Simulation summary

Crystal  Symmetry  System  Theory  Result  experiment
ordered Mg<sub>0.5</sub>Zn<sub>0.5</sub>O  C2/m, #12  under uniaxial strain of -2.4% in the [100] direction  PBE+D3  electron band mass 0.28 m_e  -
Pd<sub>5</sub>Pb<sub>3</sub>  Pbam, #55  -  GGA-PBE  heat of formation -0.19 eV atom⁻¹  -
HfAl2  Fd-3m  -  GGA-PBEsol  Poisson's ratio (Voigt–Reuss–Hill average) 0.189; longitudinal sound speed in the polycrystalline material 5.820 km s⁻¹; S-wave velocity of the polycrystalline material 3.604 km s⁻¹; elastic-constant Debye temperature T<sub>D</sub> 459.9 K  -
Ni<sub>2</sub>CuZn<sub>3</sub>  P4/mmm, #123  -  r²SCAN  density of states within about 0.2 eV of the Fermi energy 0.334 states/eV per atom  -
RuIrSi4  P4/mmm  -  AM05  heat of formation -0.44 eV atom⁻¹  -
Hf<sub>2</sub>SnS<sub>3</sub>Se<sub>3</sub>  -  two-dimensional crystal, +1.5% in-plane biaxial strain  HSE06@PBE  VBM depth below vacuum 6.59 eV  -
thallium manganese fluoride  Pm-3m, #221  under uniaxial strain of +0.75% in the [001] direction  TPSS  largest local spin magnetic moment μ<sub>spin</sub> 4.487 μB  unstrained TlMnF3 (cubic perovskite, Pm-3m): ordered moment = 4.9 μB (for Mn, 4.2 K, neutron diffraction)
Fe<sub>9</sub>Pt<sub>2</sub>Pd  P4/mmm, #123  +4.5% isotropic strain within the (100) plane  GGA-PBE  magnetic moment 2.18 Bohr magnetons per atom  -